Simulation summary

P63/mmc C(0001) on P63/mmc MnAs(10-11); r2SCAN+rVV10; work of separation 0.579 J m-2; shortest interatomic distance across the interface 2.30 angstrom; Φ(C) − Φ(MnAs) 0.871 eV
orthorhombic Cs₂P₃ (001) on top of rhombohedral Al₂O₃ (01-12); r2SCAN+rVV10; work of separation 0.186 J m-2; shortest interatomic distance across the interface 3.23 angstrom; interfacial dipole shift -0.457 eV